Relaxed structures from a DFT study of CHCCCH adsorbed on Ir(100)

They can include metastable forms and reference structures, such as a clean host or a free molecule. Learned potentials proposed many of the starting structures, and made any amorphous part.

A slab (C4H2Ir80), relaxed in rev-vdW-DF2 with the first 48 atoms held:
86
Lattice="10.9144 0 0 0 10.9144 0 0 0 22.5" pbc="T T F"
Ir 0 0 6
Ir 2.729 0 6
Ir 5.457 0 6
Ir 8.186 0 6
Ir 0 2.729 6
Ir 2.729 2.729 6
Ir 5.457 2.729 6
Ir 8.186 2.729 6
Ir 0 5.457 6
Ir 2.729 5.457 6
Ir 5.457 5.457 6
Ir 8.186 5.457 6
Ir 0 8.186 6
Ir 2.729 8.186 6
Ir 5.457 8.186 6
Ir 8.186 8.186 6
Ir 1.364 1.364 7.929
Ir 4.093 1.364 7.929
Ir 6.822 1.364 7.929
Ir 9.55 1.364 7.929
Ir 1.364 4.093 7.929
Ir 4.093 4.093 7.929
Ir 6.822 4.093 7.929
Ir 9.55 4.093 7.929
Ir 1.364 6.822 7.929
Ir 4.093 6.822 7.929
Ir 6.822 6.822 7.929
Ir 9.55 6.822 7.929
Ir 1.364 9.55 7.929
Ir 4.093 9.55 7.929
Ir 6.822 9.55 7.929
Ir 9.55 9.55 7.929
Ir 0 0 9.859
Ir 2.729 0 9.859
Ir 5.457 0 9.859
Ir 8.186 0 9.859
Ir 0 2.729 9.859
Ir 2.729 2.729 9.859
Ir 5.457 2.729 9.859
Ir 8.186 2.729 9.859
Ir 0 5.457 9.859
Ir 2.729 5.457 9.859
Ir 5.457 5.457 9.859
Ir 8.186 5.457 9.859
Ir 0 8.186 9.859
Ir 2.729 8.186 9.859
Ir 5.457 8.186 9.859
Ir 8.186 8.186 9.859
Ir 1.367 1.356 11.809
Ir 4.093 1.361 11.821
Ir 6.819 1.356 11.809
Ir 9.55 1.36 11.805
Ir 1.367 4.101 11.809
Ir 4.093 4.096 11.821
Ir 6.819 4.101 11.809
Ir 9.55 4.098 11.805
Ir 1.366 6.824 11.818
Ir 4.093 6.817 11.822
Ir 6.82 6.824 11.818
Ir 9.55 6.822 11.828
Ir 1.365 9.548 11.818
Ir 6.82 9.547 11.818
Ir 9.55 9.55 11.828
Ir 4.093 9.554 11.822
Ir 2.734 2.729 13.629
Ir 5.452 2.729 13.629
Ir 2.723 5.462 13.641
Ir 5.463 5.462 13.641
Ir 0.005 8.186 13.644
Ir 2.726 8.186 13.639
Ir 5.46 8.186 13.639
Ir 8.18 8.186 13.644
Ir 2.723 10.91 13.641
Ir 5.463 10.909 13.641
Ir 0.07 2.729 13.708
Ir 8.116 2.729 13.708
Ir 8.196 5.464 13.715
Ir 10.905 5.465 13.715
Ir 8.195 10.907 13.715
Ir 10.904 10.907 13.715
C 9.551 0.619 15.225
C 9.55 2.052 15.163
C 9.55 3.406 15.163
C 9.549 4.838 15.225
H 9.551 0.108 16.196
H 9.549 5.35 16.196

A slab (C4H2Ir80), relaxed in rev-vdW-DF2 with the first 48 atoms held:
86
Lattice="10.9144 0 0 0 10.9144 0 0 0 22.5" pbc="T T F"
Ir 0 0 6
Ir 2.729 0 6
Ir 5.457 0 6
Ir 8.186 0 6
Ir 0 2.729 6
Ir 2.729 2.729 6
Ir 5.457 2.729 6
Ir 8.186 2.729 6
Ir 0 5.457 6
Ir 2.729 5.457 6
Ir 5.457 5.457 6
Ir 8.186 5.457 6
Ir 0 8.186 6
Ir 2.729 8.186 6
Ir 5.457 8.186 6
Ir 8.186 8.186 6
Ir 1.364 1.364 7.929
Ir 4.093 1.364 7.929
Ir 6.822 1.364 7.929
Ir 9.55 1.364 7.929
Ir 1.364 4.093 7.929
Ir 4.093 4.093 7.929
Ir 6.822 4.093 7.929
Ir 9.55 4.093 7.929
Ir 1.364 6.822 7.929
Ir 4.093 6.822 7.929
Ir 6.822 6.822 7.929
Ir 9.55 6.822 7.929
Ir 1.364 9.55 7.929
Ir 4.093 9.55 7.929
Ir 6.822 9.55 7.929
Ir 9.55 9.55 7.929
Ir 0 0 9.859
Ir 2.729 0 9.859
Ir 5.457 0 9.859
Ir 8.186 0 9.859
Ir 0 2.729 9.859
Ir 2.729 2.729 9.859
Ir 5.457 2.729 9.859
Ir 8.186 2.729 9.859
Ir 0 5.457 9.859
Ir 2.729 5.457 9.859
Ir 5.457 5.457 9.859
Ir 8.186 5.457 9.859
Ir 0 8.186 9.859
Ir 2.729 8.186 9.859
Ir 5.457 8.186 9.859
Ir 8.186 8.186 9.859
Ir 1.368 1.358 11.807
Ir 4.09 1.378 11.825
Ir 6.822 1.367 11.816
Ir 9.555 1.363 11.813
Ir 1.364 4.092 11.801
Ir 4.094 4.095 11.809
Ir 6.819 4.085 11.819
Ir 9.545 4.096 11.807
Ir 1.359 6.823 11.806
Ir 4.093 6.82 11.82
Ir 6.819 6.816 11.819
Ir 9.545 6.828 11.817
Ir 1.369 9.547 11.822
Ir 6.816 9.548 11.829
Ir 9.553 9.547 11.82
Ir 4.088 9.557 11.813
Ir 0.011 0.002 13.633
Ir 8.219 0.003 13.631
Ir 8.2 2.737 13.638
Ir 10.907 2.736 13.63
Ir 2.685 2.778 13.629
Ir 5.455 5.434 13.64
Ir 2.715 5.456 13.627
Ir 8.185 5.452 13.636
Ir 10.913 5.454 13.631
Ir 0 8.177 13.638
Ir 8.189 8.175 13.643
Ir 5.434 2.767 13.742
Ir 2.714 8.16 13.704
Ir 5.456 8.153 13.701
Ir 2.685 0.055 13.78
Ir 5.578 10.883 13.78
C 4.084 0.509 15.246
C 4.071 8.644 15.231
C 4.063 10.055 15.165
C 5.12 1.5 15.296
H 5.746 1.556 16.196
H 4.079 8.111 16.188
